Computed values

- Na3NiF6 (space group P21/c), O substituting for F (site 2 of 3), 1 in 24: r2SCAN meta-GGA substitution energy E_sub 3.18 eV
- Ga2AlP2As (space group Pmm2, #25): DFT (PBEsol) calculated largest energy gap near the Fermi level 1.205 eV, calculated occupied-unoccupied gap 1.205 eV